Simulation summary

According to r²SCAN+rVV10, the reaction Si-N + HF → Si-F + H-N of one molecule with one Si-N bond in SiBCN glass (H atomic fraction 8%, model stoichiometry Si28B24N54C8H10) (at one 1.74 Å bond picked as typical, with the attacked Si bonded to 4 N, and the leaving N to 1 B and 2 Si at angles of 116° and 121° to the bond, in the product) (remark: the glass is a bond-switching model; other bonds change too; the attacked bond doesn't fully break) has a Bader charge of the attacked Si of 3.15 e, a Bader charge of the leaving N of -2.08 e, a Bader charge of the molecule's F of -0.88 e and a Bader charge of the transferred H of 0.49 e. At the rev-vdW-DF2 with HSE06 band edges level, Ar at an interstitial site (Ar_i) in ferroelectric LiO3Ta (each chemical potential set to the energy per atom of the pure element) (remark: a lower state may be missing; the guest may have taken a host atom's site; not checked against measurements) shows a formation energy with Fermi level in mid gap of 4.61 eV and a most stable charge with Fermi level in mid gap of 0.00 e. According to B2GP-PLYP-D3(BJ)//ωB97X-D3(BJ), the CF2Br + I⁻ channel of DEA to gaseous CF2BrI (remark: not checked against measurements) has a thermochemical threshold energy at 0 K of -0.92 eV. At the r2SCAN meta-GGA level, a Si dangling bond (backed by three Si, a model of the Pb1 centre) with added H near the interface of nitrided SiO2 on Si(001) (distance from interface 2 into the Si: 0.6 Å) (remark: one site in one model; a lower structure may be missing; the same calculation in HSE06 missed its lab check) shows a passivation reaction energy (negative if exothermic) exchanging atoms with H2 molecules (Fermi level at mid-gap of Si) of -1.18 eV. At the BEEF-vdW on rescaled rev-vdW-DF2 geometries level, the Ni_Pt defect 1.0 Å beneath the Si-terminated (011) surface of PtSi (lattice parameters b < a < c) (remark: the same calculation in rev-vdW-DF2 missed its lab check on pure metals) shows a substitution energy (Ni taken from ferromagnetic solid Ni, Pt returned to solid Pt) of 0.51 eV and a segregation energy (from the like site 4.0 Å deep, negative if this site is favored) of 0.23 eV. According to B2GP-PLYP-D3(BJ)//ωB97X-D3(BJ), the gas-phase dissociation YH(OEt)2 → YH(OEt) + OEt (remark: not checked against measurements; a structure keeps a stray imaginary mode) has a bond dissociation energy at 0 K of 4.93 eV. According to r²SCAN on HSE06 geometries, a defect pair of H at an interstitial site and a missing Si atom (H_i–V_Si) in N2OSi2 in Cmc21, no. 36 (charge -2, spin 1/2, about C1 symmetry, nucleus: O with 2 Si at 1.62 to 1.63 Å, 2.7 Å from the atom with the most spin) (remark: in a test radical the isotropic part was over 25% off the all-electron value) has an isotropic ¹⁷O hyperfine coupling a of -2.65 MHz and an axial ¹⁷O hyperfine coupling b (A∥ = a + 2b) of -1.96 MHz. At the optB88-vdW//rev-vdW-DF2 level, Ir(acac)3 adsorbed on Ir(111) precovered with 1.9 acac per nm² (1.61 nm² cell, acac: acetylacetonate) (remark: the same calculation in rev-vdW-DF2 missed its lab check on clean surfaces) shows an adsorption energy (negative if bound) of -1.44 eV.